Relaxed structures from a DFT study of these cases:
- C on O's site with added H near the interface of amorphous HfO2 on amorphous InGaZn4O7
- C on O's site near the interface of amorphous HfO2 on amorphous InGaZn4O7

They can include metastable forms and reference structures, such as a clean host or a free molecule. Learned potentials proposed many of the starting structures, and made any amorphous part.

A periodic cell (CGa11HHf40In11O156Zn44, charge +5), relaxed in HSE06:
264
Lattice="11 0 0 0 11 0 0 0 26.5684" pbc="T T T"
O 4.41 8.655 0.095
O 10.989 7.204 0.547
O 2.973 6.517 0.603
O 9.717 9.561 0.849
In 1.393 2.63 0.872
O 6.773 9.006 0.923
Zn 7.346 7.14 1.118
O 1.918 10.08 1.081
Zn 0.059 10.908 1.129
O 6.162 5.597 1.297
Zn 5.88 1.877 1.444
Zn 2.889 8.413 1.369
O 5.213 0.035 1.518
O 1.288 4.576 1.486
In 7.965 10.55 1.582
Zn 4.382 5.995 1.941
Zn 3.346 0.172 2.073
O 10.811 1.646 2.062
O 7.772 1.484 2.234
Zn 10.142 7.91 2.197
O 2.559 1.901 2.46
O 5.284 3.33 2.54
Zn 5.545 9.198 2.51
O 8.819 4.156 2.716
Zn 6.842 4.417 2.724
Ga 9.23 2.403 2.801
O 8.397 7.282 2.813
O 4.219 7.863 2.788
Zn 1.431 5.221 3.264
O 3.413 5.495 3.633
O 7.029 9.999 3.59
Zn 0.935 1.882 3.748
In 3.669 3.252 3.742
O 0.04 6.5 3.698
O 10.274 9.173 3.902
O 3.917 10.576 3.911
In 8.967 5.719 4.154
Zn 5.703 0.242 4.387
O 1.673 3.557 4.449
O 9.878 1.873 4.518
Ga 3.677 7.17 4.47
Zn 8.171 8.684 4.452
O 6.997 4.904 4.646
O 2.158 8.332 4.611
Zn 10.1 10.94 4.687
Ga 0.362 7.933 4.807
O 4.949 2.095 5.024
O 1.222 0.317 5.096
Ga 2.69 10.055 5.115
Zn 6.288 3.39 5.53
O 8.194 7.198 5.724
O 4.997 7.431 5.695
O 9.93 4.928 5.893
Zn 0.916 4.601 5.962
Zn 9.461 3.038 6.108
Zn 6.433 6.162 6.096
O 8.845 10.398 6.064
O 5.959 10.883 6.395
O 2.18 5.928 6.507
O 10.971 7.889 6.598
Ga 1.096 1.302 6.682
O 7.675 2.434 6.745
Zn 4.583 1.335 6.755
Zn 5.313 9.012 6.766
O 3.342 9.639 6.799
Ga 7.65 0.534 6.869
O 0.328 2.914 6.977
O 5.315 4.527 6.971
In 9.372 6.486 7.343
Zn 10.054 9.505 7.312
O 2.773 1.181 7.434
Zn 3.622 5.21 7.547
Zn 1.782 7.413 7.658
O 0.139 0.123 7.763
O 7.571 5.527 8.14
O 6.282 8.321 8.427
Ga 2.616 10.426 8.354
O 5.144 2.025 8.535
In 6.517 3.655 8.493
O 7.796 0.257 8.668
Zn 0.567 3.822 8.763
O 10.69 5.584 8.754
O 1.601 8.935 8.846
O 9.409 8.389 8.853
O 3.497 6.77 8.966
O 2.528 4.047 9.074
Zn 3.252 2.267 9.257
Zn 5.726 0.469 9.436
Ga 0.13 0.813 9.475
Zn 4.539 8.306 9.481
O 4.145 10.213 9.525
In 6.62 6.442 9.742
In 7.694 9.347 9.677
O 1.948 0.663 9.806
O 10.565 2.477 9.813
In 0.076 8.926 10.21
Zn 8.243 1.316 10.347
O 5.338 4.794 10.261
O 7.315 3.045 10.418
In 3.324 5.42 10.537
Ga 10.242 5.912 10.469
O 10.099 10.711 10.54
O 8.39 6.095 10.915
O 6.819 10.92 10.906
O 5.863 7.976 10.979
O 3.967 1.877 11.226
O 0.34 7.178 11.214
In 3.214 10.85 11.342
Zn 8.421 4.195 11.533
Zn 5.556 3.165 11.573
O 10.411 4.496 11.662
O 8.484 8.817 11.676
Zn 10.77 2.574 11.766
O 1.597 9.713 11.963
O 9.06 1.628 12.222
O 2.26 4.595 12.199
O 3.687 6.892 12.242
H 7.795 9.233 12.222
Zn 1.974 7.856 12.251
Zn 2.665 2.712 12.361
Zn 9.373 10.627 12.434
Zn 8.36 7.103 12.624
Ga 5.096 8.021 12.705
Zn 6.196 10.976 12.715
O 4.543 9.919 12.8
O 1.035 1.686 12.924
Zn 0.485 5.355 13.114
O 6.152 1.886 13.199
O 5.012 4.158 13.375
O 8.067 4.146 13.493
Ga 7.973 2.233 13.554
Zn 3.455 5.345 13.607
O 6.59 7.186 13.611
O 7.746 10.431 13.692
Zn 0.984 10.669 13.718
O 9.673 6.405 13.848
O 1.442 7.01 13.877
Zn 6.458 5.193 13.959
O 10.25 9.725 13.956
O 3.109 2.51 14.322
Zn 10.753 7.921 14.421
O 10.947 4.057 14.61
O 4.552 8.162 14.834
Zn 4.043 10.121 14.814
Hf 1.209 2.513 14.944
Hf 5.02 2.456 14.869
O 2.135 9.658 15.006
Hf 9.253 5.036 15.287
Hf 8.689 9.973 15.426
C 8.075 2.013 15.487
O 3.098 5.671 15.497
O 0.729 0.765 15.564
Hf 2.532 7.627 15.578
Hf 6.464 7.691 15.721
O 4.64 0.64 15.812
O 7.174 5.604 15.787
O 8.521 7.966 15.827
O 8.889 1 15.967
O 6.809 1.831 16.022
O 8.638 3.183 16.086
O 0.633 7.679 16.241
O 5.026 3.864 16.272
O 6.682 9.703 16.261
O 1.851 3.222 16.739
O 10.182 9.726 16.733
Hf 1.209 10.287 16.968
O 9.652 5.723 17.114
Hf 3.306 4.567 17.187
O 5.416 6.917 17.256
O 2.847 8.796 17.287
Hf 5.936 0.245 17.414
Hf 10.148 7.733 17.558
Hf 6.543 4.872 17.691
O 2.226 0.668 17.921
Hf 8.99 2.02 17.857
O 10.617 0.804 18.194
O 2.819 6.239 18.219
O 7.776 0.405 18.396
O 10.386 3.385 18.435
Hf 1.145 2.197 18.514
Hf 4.129 7.856 18.537
O 7.518 3.286 18.557
O 4.969 9.911 18.617
O 4.853 4.512 18.651
O 8.686 8.613 18.75
O 0.331 9.22 18.781
O 7.679 6.023 18.891
O 5.227 1.624 19.083
O 2.403 3.823 19.134
O 0.119 6.57 19.121
Hf 9.519 5.091 19.325
Hf 9.536 10.412 19.442
O 5.638 7.533 19.908
Hf 1.795 5.65 20.069
Hf 4.218 3.296 20.179
Hf 4.497 0.025 20.3
O 9.141 1.395 20.258
Hf 7.709 7.74 20.297
O 2.534 10.463 20.337
O 2.9 7.61 20.362
O 0.941 1.999 20.509
Hf 7.269 2.19 20.546
Hf 1.259 8.952 20.57
O 8.707 3.827 20.76
O 0.063 4.658 20.765
O 9.06 6.478 20.978
O 10.951 10.486 21.001
O 5.919 3.612 21.121
O 8.594 9.543 21.081
O 6.333 0.475 21.188
O 3.572 1.636 21.234
O 3.493 4.971 21.182
Hf 10.307 2.77 21.469
Hf 4.806 7.535 21.76
O 4.712 9.599 21.784
Hf 1.775 0.702 21.922
O 10.956 8.041 22.049
O 6.787 8.201 22.173
O 1.431 6.054 22.275
Hf 10.234 5.911 22.529
O 7.632 2.441 22.624
O 5.881 6.03 22.597
O 1.825 9.616 22.571
O 10.911 1.21 22.831
Hf 9.915 9.9 22.774
Hf 6.46 10.216 22.791
O 1.833 3.19 22.964
Hf 6.593 4.194 23.03
Hf 2.929 4.738 23.147
O 10.369 3.927 23.173
O 3.555 7.301 23.319
O 8.286 10.933 23.422
O 8.337 5.547 23.501
Hf 1.512 7.823 23.498
O 4.654 3.631 23.648
O 8.89 8.376 23.803
O 2.298 0.866 23.932
O 5.72 0.619 24.147
Hf 7.187 7.196 24.107
Hf 0.568 2.433 24.489
O 10.954 6.746 24.486
O 5.991 8.921 24.482
Hf 7.768 1.53 24.631
O 0.031 9.622 24.572
O 2.459 5.729 24.849
Hf 4.061 1.999 24.862
O 7.274 3.605 24.948
Zn 9.22 4.146 24.909
O 9.574 2.078 25.004
O 5.666 6.148 25.194
O 2.246 8.476 25.257
Hf 3.963 7.183 25.431
Hf 1.946 10.48 25.448
O 2.422 2.922 25.616
Hf 9.897 8.197 25.65
O 0.037 4.094 25.748
O 3.782 0.185 25.86
O 8.229 7.132 25.92
O 0.75 0.983 26.132
Hf 5.601 10.207 26.098
O 7.348 0.347 26.228
O 5.218 2.64 26.308
Zn 5.982 4.458 26.251
Hf 1.101 5.7 26.4

A periodic cell (CGa11HHf40In11O156Zn44, charge +4, net moment 1 μB), relaxed in HSE06:
264
Lattice="11 0 0 0 11 0 0 0 26.5684" pbc="T T T"
O 4.38 8.585 0.098
O 0.012 7.113 0.51
O 2.956 6.46 0.612
In 1.424 2.522 0.849
O 9.724 9.456 0.813
O 6.78 8.88 0.886
Zn 7.36 7.025 1.066
O 1.916 10.001 1.081
Zn 0.061 10.807 1.109
Zn 5.96 1.752 1.331
O 6.173 5.484 1.269
Zn 2.877 8.338 1.385
O 1.314 4.473 1.451
In 7.968 10.44 1.538
O 5.248 10.931 1.475
Zn 4.432 5.994 1.923
Zn 3.389 0.098 2.011
O 10.873 1.537 2.062
Zn 10.194 7.853 2.129
O 7.846 1.373 2.238
O 2.612 1.821 2.433
O 5.404 3.141 2.523
Zn 5.536 9.121 2.482
O 8.916 4.075 2.628
Zn 6.917 4.297 2.644
O 8.464 7.195 2.749
Ga 9.299 2.317 2.768
O 4.189 7.804 2.826
Zn 1.527 5.18 3.184
O 7.069 9.907 3.545
O 3.504 5.411 3.598
O 0.16 6.52 3.608
Zn 1.008 1.815 3.739
In 3.752 3.167 3.679
O 10.298 9.197 3.867
O 4.012 10.571 3.866
In 9.078 5.639 4.06
Zn 5.806 0.221 4.347
Zn 8.226 8.589 4.333
O 1.754 3.509 4.385
O 9.96 1.861 4.512
Ga 3.642 7.075 4.545
O 7.122 4.804 4.552
Ga 0.427 7.966 4.719
O 2.224 8.393 4.693
Zn 10.096 10.935 4.713
O 4.975 2.058 5.061
Ga 2.812 10.105 5.115
O 1.348 0.359 5.178
Zn 6.35 3.336 5.491
O 8.268 7.148 5.63
O 5.059 7.441 5.662
O 10.085 4.949 5.814
Zn 1.091 4.624 5.857
Zn 6.524 6.165 5.882
Zn 9.609 3.058 6.086
O 2.406 6.014 6.219
O 8.963 10.418 6.184
O 6.143 10.884 6.336
O 0.03 7.869 6.501
Zn 4.612 1.161 6.747
Ga 1.187 1.385 6.733
Zn 5.494 9.016 6.71
O 7.84 2.445 6.763
O 3.626 9.949 6.781
O 5.554 4.626 6.866
Ga 7.761 0.552 6.962
O 0.478 3.044 6.975
In 9.516 6.509 7.246
Zn 10.327 9.551 7.296
Zn 3.866 5.361 7.377
Zn 1.886 7.353 7.544
O 2.792 1.258 7.661
O 0.043 0.372 7.772
O 7.868 5.54 8.15
O 5.315 2.116 8.379
In 6.764 3.697 8.38
O 6.457 8.375 8.398
Ga 2.747 10.428 8.418
O 1.609 8.957 8.521
Zn 0.725 4.086 8.715
O 3.66 6.877 8.697
O 7.655 0.297 8.818
O 2.688 4.297 8.844
O 10.865 5.836 8.8
O 9.656 8.498 8.851
Zn 3.47 2.563 9.05
Zn 5.713 0.528 9.407
Zn 4.664 8.347 9.42
Ga 0.2 1.038 9.484
In 6.798 6.429 9.648
In 7.941 9.361 9.557
O 4.232 10.242 9.618
O 1.737 0.109 9.949
O 0.075 2.742 9.927
O 5.489 4.782 10.038
In 0.337 9.313 10.123
O 7.674 3.338 10.317
In 3.526 5.539 10.361
O 9.998 10.996 10.447
Zn 8.239 1.501 10.53
Ga 10.264 6.289 10.47
O 3.77 1.999 10.879
O 5.937 7.81 10.898
O 8.444 6.461 11.033
O 6.419 0.985 11.156
Zn 5.72 2.87 11.159
O 0.119 7.681 11.311
In 3.31 10.989 11.535
O 3.316 7.263 11.603
O 8.064 9.493 11.639
Zn 8.428 4.527 11.712
O 10.491 4.895 11.716
Zn 10.752 2.947 11.811
O 3.193 4.561 12.203
Zn 2.684 2.712 12.317
O 1.609 10.012 12.347
Zn 6.441 10.43 12.277
Zn 9.407 10.882 12.314
O 9.145 1.895 12.416
Ga 4.893 7.811 12.379
Zn 1.761 8.109 12.381
Zn 8.366 7.762 12.638
O 4.708 9.641 12.648
H 4.54 4.001 12.727
O 1.018 2.309 13.087
O 5.337 3.466 13.056
Zn 0.089 5.796 13.338
O 3.733 0.997 13.455
Zn 3.21 5.794 13.645
O 8.121 4.356 13.654
O 5.239 6.58 13.73
O 1.56 6.962 13.882
O 6.99 0.202 14.027
O 9.519 6.892 14.026
O 9.82 10.126 13.987
Zn 0.849 10.753 13.959
Ga 8.538 2.581 14.088
Zn 6.286 4.885 14.242
O 7.262 8.483 14.195
Zn 4.09 10.347 14.533
C 7.102 1.331 14.735
O 10.749 4.478 14.748
Hf 4.636 2.271 14.778
Zn 10.603 8.331 14.801
Hf 0.807 2.732 15.082
O 2.917 3.147 15.099
O 4.009 8.559 15.209
O 1.264 9.321 15.331
Hf 8.169 9.862 15.29
O 9.785 2.124 15.44
Hf 5.827 7.687 15.531
O 1.107 0.805 15.554
Hf 9.178 5.435 15.57
O 3.14 5.811 15.572
O 5.298 3.942 15.836
O 7.152 6.082 15.76
Hf 2.199 7.584 15.9
O 4.736 0.692 16.043
O 7.444 0.93 16.038
O 8.113 3.843 16.343
O 0.319 7.019 16.339
O 9.526 8.985 16.418
O 6.544 9.398 16.502
O 1.313 3.509 16.927
Hf 3.159 4.418 16.962
Hf 1.159 10.518 17.159
Hf 8.827 2.119 17.337
O 5.185 6.795 17.252
Hf 6.473 4.806 17.436
Hf 5.902 0.085 17.559
O 9.42 5.847 17.584
O 2.477 8.792 17.583
O 10.456 0.774 17.904
Hf 10.247 7.66 17.909
O 2.18 0.906 18.027
O 2.724 6.093 18.171
O 4.726 4.083 18.29
O 7.763 0.523 18.485
O 10.054 3.253 18.493
Hf 0.902 2.32 18.574
O 7.487 3.237 18.631
Hf 3.995 7.75 18.576
O 4.83 9.784 18.648
O 0.102 9.455 18.696
O 8.608 8.596 18.828
O 7.269 5.863 18.995
O 5.23 1.433 19.114
O 2.294 3.726 19.206
Hf 8.949 4.761 19.419
O 0.47 7.042 19.469
Hf 9.372 10.476 19.528
O 5.524 7.519 19.903
Hf 4.142 3.147 20.035
Hf 1.78 5.557 20.096
Hf 7.568 7.653 20.253
O 2.429 10.313 20.256
Hf 7.157 1.963 20.438
O 2.919 7.496 20.417
Hf 4.388 10.857 20.353
O 0.789 1.912 20.544
Hf 1.124 8.777 20.48
O 9.063 1.242 20.577
O 10.85 4.609 20.638
O 8.986 6.382 20.789
O 5.826 3.429 21.005
O 10.871 10.355 21.018
O 6.279 0.254 21.127
O 8.418 3.702 21.074
O 3.51 4.876 21.11
O 3.461 1.508 21.159
O 8.441 9.508 21.153
Hf 10.205 2.647 21.557
Hf 4.722 7.433 21.764
Hf 1.689 0.54 21.862
O 4.641 9.491 21.864
O 10.823 7.916 22.073
O 1.388 5.934 22.226
O 6.731 8.038 22.153
Hf 10.197 5.833 22.374
O 1.75 9.448 22.47
O 5.763 5.881 22.612
O 7.365 2.152 22.664
Hf 6.707 4.074 22.819
Hf 9.85 9.797 22.802
Hf 6.517 10.066 22.754
O 10.9 1.129 22.857
O 1.869 3.155 23.026
Hf 3.036 4.665 23.116
O 10.358 3.87 23.173
O 8.317 5.53 23.303
O 3.475 7.144 23.31
Hf 1.448 7.716 23.459
O 8.274 10.835 23.513
O 4.692 3.498 23.587
O 8.8 8.309 23.834
O 2.302 0.712 23.858
Hf 7.135 7.046 24.096
O 5.686 0.425 24.153
Hf 0.584 2.349 24.482
O 10.94 6.629 24.476
O 5.953 8.773 24.457
O 0.017 9.49 24.543
Hf 7.691 1.483 24.624
Hf 4.08 1.881 24.767
O 7.326 3.637 24.828
Zn 9.25 4.066 24.903
O 2.503 5.567 24.872
O 9.531 2.012 24.955
O 5.628 6.094 25.23
O 2.235 8.394 25.198
Hf 3.927 7.111 25.423
Hf 1.948 10.391 25.427
O 2.464 2.749 25.619
Hf 9.876 8.058 25.61
O 0.061 3.973 25.753
O 3.764 0.102 25.861
O 8.248 6.914 25.881
Hf 5.587 10.106 26.04
O 0.725 0.877 26.094
O 7.307 0.28 26.244
O 5.337 2.511 26.177
Zn 5.991 4.376 26.15
Hf 1.114 5.601 26.366

A periodic cell (CGa11HHf40In11O156Zn44, charge +4, net moment 1 μB), relaxed in HSE06:
264
Lattice="11 0 0 0 11 0 0 0 26.5684" pbc="T T T"
O 4.383 8.576 0.101
O 0.014 7.109 0.511
O 2.955 6.456 0.618
In 1.426 2.519 0.849
O 9.727 9.453 0.815
O 6.78 8.878 0.896
Zn 7.362 7.024 1.07
O 1.918 9.998 1.086
Zn 0.062 10.805 1.114
Zn 5.965 1.745 1.325
O 6.176 5.483 1.27
Zn 2.879 8.336 1.387
O 1.312 4.47 1.454
In 7.971 10.436 1.544
O 5.249 10.927 1.477
Zn 4.438 5.999 1.926
Zn 3.391 0.101 2.012
O 10.875 1.536 2.065
Zn 10.198 7.854 2.127
O 7.848 1.37 2.246
O 2.615 1.824 2.434
O 5.402 3.139 2.506
Zn 5.536 9.127 2.493
O 8.918 4.074 2.622
Zn 6.918 4.289 2.64
Ga 9.301 2.317 2.771
O 8.469 7.201 2.752
O 4.189 7.808 2.833
Zn 1.535 5.184 3.181
O 3.511 5.415 3.599
O 0.17 6.532 3.6
O 7.068 9.912 3.555
Zn 1.012 1.825 3.738
In 3.761 3.173 3.678
O 10.298 9.209 3.871
O 4.021 10.583 3.869
In 9.082 5.641 4.05
Zn 5.814 0.245 4.344
Zn 8.238 8.601 4.34
O 1.763 3.514 4.386
O 9.964 1.872 4.518
O 7.125 4.81 4.541
Ga 3.63 7.082 4.549
Ga 0.429 7.977 4.712
O 2.224 8.414 4.696
Zn 10.103 10.947 4.725
O 4.989 2.079 5.061
Ga 2.816 10.125 5.116
O 1.354 0.377 5.18
Zn 6.38 3.344 5.521
O 8.268 7.154 5.633
O 5.05 7.451 5.672
O 10.094 4.96 5.801
Zn 6.525 6.18 5.844
Zn 1.099 4.636 5.851
Zn 9.605 3.077 6.094
O 2.409 6.04 6.195
O 8.969 10.42 6.191
O 6.147 10.911 6.338
O 0.035 7.871 6.496
Zn 4.611 1.192 6.747
Ga 1.191 1.412 6.729
Zn 5.502 9.047 6.683
O 7.84 2.468 6.761
O 3.625 9.976 6.784
Ga 7.774 0.582 6.945
O 5.561 4.657 6.855
O 0.484 3.069 6.976
In 9.524 6.506 7.242
Zn 3.894 5.438 7.331
Zn 10.348 9.558 7.308
Zn 1.865 7.397 7.524
O 2.792 1.293 7.668
O 0.041 0.396 7.757
O 7.917 5.523 8.186
O 5.304 2.133 8.39
O 6.49 8.437 8.391
Ga 2.729 10.469 8.413
In 6.688 3.76 8.454
O 1.571 9.013 8.511
O 3.61 6.963 8.634
Zn 0.711 4.083 8.726
O 7.677 0.349 8.802
O 10.878 5.845 8.803
O 2.674 4.303 8.884
O 9.667 8.497 8.855
Zn 3.482 2.576 9.097
Zn 5.718 0.531 9.386
Zn 4.68 8.39 9.362
Ga 0.172 1.041 9.473
In 6.845 6.543 9.606
In 7.996 9.435 9.557
O 4.213 10.264 9.606
O 10.95 2.745 9.895
O 5.493 4.975 9.903
O 1.734 0.166 9.957
In 0.354 9.322 10.162
In 3.549 5.604 10.276
O 7.519 3.308 10.424
O 9.984 10.976 10.439
Zn 8.24 1.507 10.523
Ga 10.252 6.282 10.467
O 3.812 1.98 10.92
O 5.896 7.871 10.877
O 8.435 6.452 11.044
O 6.46 0.819 11.152
O 0.11 7.666 11.315
Zn 5.759 2.636 11.4
In 3.311 10.95 11.533
O 3.282 7.182 11.641
O 8.102 9.443 11.644
Zn 8.38 4.531 11.721
O 10.473 4.888 11.716
Zn 10.735 2.944 11.797
O 3.317 4.516 12.203
O 1.576 9.973 12.305
Zn 6.448 10.29 12.305
Zn 9.388 10.87 12.323
O 9.137 1.872 12.411
Zn 2.736 2.601 12.425
Ga 4.874 7.783 12.364
Zn 1.731 8.072 12.406
H 4.234 4.186 12.458
Zn 8.392 7.737 12.65
O 4.667 9.604 12.669
O 1.003 2.346 13.074
O 5.372 3.355 13.146
Zn 0.065 5.764 13.353
O 3.69 0.96 13.464
O 8.135 4.336 13.671
Zn 3.229 5.816 13.659
O 5.229 6.549 13.707
O 1.558 6.906 13.891
O 6.984 0.168 14.026
O 9.513 6.871 14.047
O 9.818 10.095 13.988
Zn 0.84 10.705 13.952
Ga 8.529 2.55 14.09
Zn 6.248 4.818 14.208
O 7.247 8.461 14.184
Zn 4.082 10.328 14.568
C 7.117 1.29 14.742
Hf 4.654 2.277 14.764
O 10.746 4.464 14.773
Zn 10.604 8.3 14.828
O 2.905 3.145 15.042
Hf 0.805 2.715 15.084
O 4.006 8.522 15.215
O 1.278 9.288 15.32
Hf 8.163 9.833 15.293
O 9.782 2.112 15.445
O 1.099 0.776 15.533
Hf 5.82 7.656 15.528
Hf 9.139 5.386 15.558
O 3.161 5.798 15.58
O 7.111 6.028 15.734
O 5.238 3.91 15.908
Hf 2.204 7.554 15.934
O 4.749 0.651 16.028
O 7.463 0.88 16.043
O 8.078 3.803 16.346
O 0.328 7.013 16.364
O 9.528 8.972 16.426
O 6.545 9.36 16.505
O 1.345 3.47 16.921
Hf 3.188 4.391 16.954
Hf 1.149 10.497 17.152
Hf 8.824 2.098 17.342
O 5.198 6.779 17.265
Hf 6.464 4.793 17.456
Hf 5.9 0.06 17.556
O 9.391 5.829 17.565
O 2.481 8.783 17.591
O 10.454 0.756 17.905
Hf 10.233 7.636 17.917
O 2.172 0.88 18.018
O 2.726 6.081 18.156
O 4.728 4.097 18.334
O 7.759 0.509 18.493
O 10.062 3.245 18.475
Hf 0.905 2.302 18.575
O 7.494 3.222 18.645
Hf 4.001 7.735 18.583
O 0.097 9.434 18.696
O 4.833 9.764 18.652
O 8.598 8.584 18.833
O 7.269 5.846 19.012
O 5.224 1.416 19.111
O 2.293 3.708 19.214
Hf 8.953 4.741 19.421
O 0.468 7.022 19.468
Hf 9.37 10.461 19.53
O 5.525 7.504 19.91
Hf 4.14 3.135 20.051
Hf 1.783 5.541 20.094
Hf 7.569 7.637 20.261
O 2.431 10.297 20.255
Hf 7.159 1.949 20.442
O 2.919 7.479 20.416
Hf 4.39 10.842 20.354
O 0.79 1.894 20.544
Hf 1.124 8.762 20.477
O 9.067 1.232 20.577
O 10.854 4.589 20.638
O 8.997 6.371 20.783
O 5.83 3.413 21.013
O 10.872 10.341 21.017
O 6.279 0.242 21.13
O 8.423 3.692 21.079
O 3.509 4.865 21.117
O 3.462 1.488 21.169
O 8.441 9.497 21.16
Hf 10.21 2.633 21.562
Hf 4.722 7.42 21.77
Hf 1.69 0.522 21.863
O 4.644 9.478 21.867
O 10.822 7.905 22.075
O 1.387 5.923 22.228
O 6.732 8.025 22.158
Hf 10.2 5.82 22.373
O 1.753 9.434 22.468
O 5.763 5.868 22.616
O 7.369 2.142 22.668
Hf 6.713 4.066 22.82
Hf 9.851 9.789 22.804
Hf 6.52 10.054 22.757
O 10.901 1.114 22.86
O 1.868 3.145 23.029
Hf 3.036 4.655 23.122
O 10.359 3.858 23.177
O 8.319 5.526 23.299
O 3.474 7.132 23.314
Hf 1.447 7.707 23.46
O 8.276 10.826 23.518
O 4.693 3.488 23.587
O 8.8 8.303 23.838
O 2.302 0.7 23.861
Hf 7.137 7.037 24.1
O 5.688 0.413 24.155
Hf 0.587 2.337 24.484
O 10.941 6.62 24.48
O 5.955 8.763 24.462
O 0.02 9.481 24.544
Hf 7.691 1.476 24.628
Hf 4.084 1.87 24.764
O 7.333 3.634 24.829
Zn 9.256 4.054 24.909
O 2.506 5.557 24.879
O 9.533 2.001 24.959
O 5.628 6.085 25.233
O 2.237 8.386 25.199
Hf 3.928 7.103 25.426
Hf 1.95 10.382 25.432
O 2.47 2.738 25.62
Hf 9.878 8.052 25.611
O 0.067 3.962 25.757
O 3.766 0.093 25.863
O 8.249 6.908 25.884
Hf 5.59 10.097 26.044
O 0.727 0.869 26.098
O 7.309 0.272 26.25
O 5.349 2.5 26.167
Zn 5.994 4.369 26.152
Hf 1.114 5.595 26.368
